Calculated properties

[r²SCAN with HSE06 band edges] X1 phase Y2SiO5, native oxygen interstitial (O_i) (remark: further charges may be stable): unpaired-electron count n_unp at a net charge of +2 = 0.00, unpaired-electron count n_unp at a net charge of +1 = 1, unpaired-electron count n_unp at a net charge of 0 = 0.00, unpaired-electron count n_unp at a net charge of -2 = 0.00
[r²SCAN with HSE06 band edges] 2H delafossite CuAlO2, magnesium-for-copper substitution (Mg_Cu): unpaired-electron count n_unp at a net charge of +1 = 0.00, unpaired-electron count n_unp at a net charge of 0 = 1, unpaired-electron count n_unp at a net charge of -1 = 0.00